First-principles data

[DFT-r2SCAN] SrRh2Al4Si2 (space group P4/mmm): incompressibility = 105 GPa
[DFT-r2SCAN] V3BN (space group Pnma): incompressibility = 281 GPa
[DFT-r2SCAN] Ag3CuZnBeSi2Se7S (space group P1): decomposition energy ΔEd (compound minus competing phases) = 33 meV atom⁻¹, E_coh per atom = 3.48 eV atom⁻¹
[DFT-r2SCAN] YBC (space group Cmcm): ρ = 4.76 g cm⁻³, decomposition energy ΔEd (compound minus competing phases) = 54 meV atom⁻¹, E_coh per atom = 6.52 eV atom⁻¹, Fermi-level density of states = 0.19 per eV per atom
[DFT-PBEsol] Ba4ScO4 (space group I4/m): incompressibility = 46 GPa
[DFT-r2SCAN] K2F (space group P-3m1): elastic shear modulus = 4 GPa, Young's modulus E = 10 GPa
[DFT-r2SCAN] Y2ThGe4Si8O4 (space group R-3m), temperature: 300: c-axis phonon thermal conductivity κph at T = 300 K (Boltzmann transport equation, r²SCAN meta-GGA) = 5.76 W/(m·K)
[DFT-HSE06] LiZn2InTe4 (space group I-42m): ΔEf = -0.69 eV atom⁻¹